DFT results

Task: estimate the r2SCAN result for Ca2SiS4 (Pnma) (remark: without LO-TO splitting).
Answer: highest optical phonon frequency at Γ 539 cm-1

Task: estimate the r2SCAN result for rhombohedral MgGa<sub>2</sub>TiO<sub>6</sub> (R3) (remark: without LO-TO splitting).
Answer: highest optical phonon frequency at Γ 703 cm-1

Task: estimate the r2SCAN result for orthorhombic Ba<sub>5</sub>(BO<sub>3</sub>)<sub>3</sub>F (Pnma) (remark: without LO-TO splitting).
Answer: highest optical phonon frequency at Γ 1296 cm-1

Task: estimate the r2SCAN result for orthorhombic Er<sub>2</sub>B<sub>2</sub>O<sub>5</sub>Cl<sub>2</sub> (Pbam) (remark: without LO-TO splitting).
Answer: highest optical phonon frequency at Γ 1490 cm-1

Q: What does r²SCAN+U+rVV10 give for monoclinic NaMo<sub>2</sub>O<sub>2</sub>Cl<sub>6</sub> (C2/m) (remark: without LO-TO splitting)?
A: The highest optical phonon frequency at Γ is 499 cm-1.

Task: estimate the r2SCAN result for monoclinic CaMoN<sub>3</sub> (C2/m) (remark: without LO-TO splitting).
Answer: highest optical phonon frequency at Γ 991 cm-1

Q: What does r2SCAN give for orthorhombic Li<sub>2</sub>Al<sub>2</sub>Si<sub>3</sub>O<sub>10</sub>·2H<sub>2</sub>O (Fdd2) (remark: without LO-TO splitting)?
A: The highest optical phonon frequency at Γ is 3736 cm-1.

Q: What does r²SCAN+U give for triclinic CoV<sub>5</sub>O<sub>12</sub> (P1) (remark: without LO-TO splitting)?
A: The highest optical phonon frequency at Γ is 937 cm-1.

Q: What does r²SCAN+rVV10 give for CeSe2S (#11) (remark: without LO-TO splitting)?
A: The highest optical phonon frequency at Γ is 300 cm-1.

Q: What does r²SCAN+U give for CaLa2FeO6 (P-1) (remark: without LO-TO splitting)?
A: The highest optical phonon frequency at Γ is 674 cm-1.

Q: What does r2SCAN give for orthorhombic Gd<sub>3</sub>ONTe<sub>2</sub> (Pnma) (remark: without LO-TO splitting)?
A: The highest optical phonon frequency at Γ is 600 cm-1.

Task: estimate the r2SCAN result for tetragonal Ti<sub>3</sub>B<sub>2</sub> (P4/mbm) (remark: without LO-TO splitting).
Answer: highest optical phonon frequency at Γ 733 cm-1

Q: What does r2SCAN give for cubic CuTe<sub>2</sub> (Pa-3) (remark: without LO-TO splitting)?
A: The highest optical phonon frequency at Γ is 161 cm-1.

Task: estimate the r2SCAN result for cubic Cu<sub>3</sub>CdTi<sub>4</sub>O<sub>12</sub> (Im-3) (remark: without LO-TO splitting).
Answer: highest optical phonon frequency at Γ 729 cm-1

Q: What does r2SCAN give for monoclinic AgSnTeO<sub>6</sub> (C2/c) (remark: without LO-TO splitting)?
A: The highest optical phonon frequency at Γ is 686 cm-1.

Q: What does r²SCAN+rVV10 give for orthorhombic HgCdAsBr (Pmma) (remark: without LO-TO splitting)?
A: The highest optical phonon frequency at Γ is 246 cm-1.

Q: What does r²SCAN+rVV10 give for orthorhombic Sr<sub>3</sub>GaP<sub>3</sub> (Cmce) (remark: without LO-TO splitting)?
A: The highest optical phonon frequency at Γ is 331 cm-1.

Task: estimate the r2SCAN result for hexagonal LaRu<sub>3</sub>B<sub>2</sub> (P6/mmm) (remark: without LO-TO splitting).
Answer: highest optical phonon frequency at Γ 575 cm-1

Q: What does r2SCAN give for trigonal Rb<sub>3</sub>NaW<sub>2</sub>O<sub>8</sub> (P-3m1) (remark: without LO-TO splitting)?
A: The highest optical phonon frequency at Γ is 948 cm-1.

Q: What does r²SCAN+U give for rhombohedral Mg<sub>2</sub>FeSbO<sub>6</sub> (R3) (remark: without LO-TO splitting)?
A: The highest optical phonon frequency at Γ is 711 cm-1.

Task: estimate the r2SCAN result for cubic CrAsSe (P2<sub>1</sub>3) (remark: without LO-TO splitting).
Answer: highest optical phonon frequency at Γ 273 cm-1

Task: estimate the r²SCAN+U result for monoclinic Ca<sub>2</sub>MnTiO<sub>6</sub> (P2<sub>1</sub>/c) (remark: without LO-TO splitting).
Answer: highest optical phonon frequency at Γ 799 cm-1

Q: What does r²SCAN+U give for Ni2CrO2(BO3) (Pbam) (remark: without LO-TO splitting)?
A: The highest optical phonon frequency at Γ is 1349 cm-1.

Task: estimate the r2SCAN result for RhPS (P213) (remark: without LO-TO splitting).
Answer: highest optical phonon frequency at Γ 468 cm-1

Task: estimate the r²SCAN+rVV10 result for CsMnBi (P4/nmm) (remark: without LO-TO splitting).
Answer: highest optical phonon frequency at Γ 173 cm-1

Q: What does r²SCAN+U give for orthorhombic Cs<sub>2</sub>CoSiO<sub>4</sub> (Cmc2<sub>1</sub>) (remark: without LO-TO splitting)?
A: The highest optical phonon frequency at Γ is 968 cm-1.

Q: What does r2SCAN give for rhombohedral Sc<sub>2</sub>CO (R-3m) (remark: without LO-TO splitting)?
A: The highest optical phonon frequency at Γ is 658 cm-1.

Q: What does r2SCAN give for cubic Ba<sub>3</sub>SrO<sub>4</sub> (Pm-3m) (remark: has imaginary modes; without LO-TO splitting)?
A: The highest optical phonon frequency at Γ is 234 cm-1.

Q: What does r²SCAN+U give for hexagonal FeInO<sub>3</sub> (remark: without LO-TO splitting)?
A: The highest optical phonon frequency at Γ is 654 cm-1.

Q: What does r²SCAN+rVV10 give for rhombohedral InAlAs<sub>2</sub> (R3m) (remark: without LO-TO splitting)?
A: The highest optical phonon frequency at Γ is 357 cm-1.

Q: What does r²SCAN+U give for monoclinic V<sub>3</sub>O<sub>7</sub> (C2/c) (remark: without LO-TO splitting)?
A: The highest optical phonon frequency at Γ is 1095 cm-1.

Q: What does r2SCAN give for cubic Sc<sub>2</sub>Co<sub>21</sub>B<sub>6</sub> (Fm-3m) (remark: without LO-TO splitting)?
A: The highest optical phonon frequency at Γ is 559 cm-1.